DFT results

SG4 gives InAl2P2As [I-4m2] an enthalpy of formation of -0.3 eV per atom.
HSE06 gives ScRuRh2B [P4/mmm] (remark: doubtful: it includes the strain energy of another functional's geometry) an enthalpy of formation of -0.8 eV per atom.
r2SCAN+SOC predicts that Sn4AsBr5 [C2/m] (remark: doubtful: it includes the strain energy of another functional's geometry) has an enthalpy of formation of -0.7 eV per atom.
HSE06 predicts that MgIn2ZrN4 [I-42m] has an enthalpy of formation of -0.6 eV per atom.